Simulation summary

At the optB88-vdW//r2SCAN+rVV10 level, the reaction [CH3O3S]* + Hf(NMe2)4 → NMe2* + [CH3O3S]Hf(NMe2)3* (Hf(NMe2)4 = tetrakis(dimethylamido)hafnium) at a full inhibitor layer of methanesulfonic acid (bound by MeSO3H + OH* → CH3SO3* + H2O; 4.2 per nm²) on a-HfO₂ (6.7 OH/nm²) (surface cell area 1.19 nm²) (remark: not checked against measurements; in the adsorbed product the ligand only bridges to the surface; one patch of a glass that a learned potential made) shows a reaction energy from the separated reactants to the adsorbed products of 0.55 eV.
At the r2SCAN+rVV10//rev-vdW-DF2 level, the reaction Ni(dmap)2* + O* → Ni(CH3N(CH2)CH2CH(CH3)O)(dmap)* + OH* on Ni(111) (dmap: 1-dimethylamino-2-propoxide) (remark: this method puts whole depositions too far uphill; its magnetic state may differ from rev-vdW-DF2's) shows a reaction energy with each species adsorbed separately of -0.39 eV.
At the r2SCAN on r2SCAN+rVV10 geometries level, the reaction Si-N + H2 → Si-H + H-N of one molecule with one Si-N bond in silicon-rich amorphous SiN:H network in which H makes up 13% of the atoms (Si₅₂N₅₆H₁₆ cell) (for one 1.85 Å Si–N bond chosen for its low-energy transition state, attacked Si coordinated by 4 N, leaving N by 3 Si, Si–N–Si angles 110° and 131° to that bond) (remark: the same calculation in r2SCAN+rVV10 missed its lab check on reaction energies; the glass is a bond-switching model) shows an energy of the product minus that of the free molecule plus the empty glass of -0.35 eV.
According to r2SCAN+rVV10//rev-vdW-DF2, the reaction cyclo[CH2CHCHCHCHCH]* → C6H6* + H* on Si-terminated tetragonal MoSi2(112) (remark: not checked against measurements) has a reaction energy with each species adsorbed separately of -0.26 eV.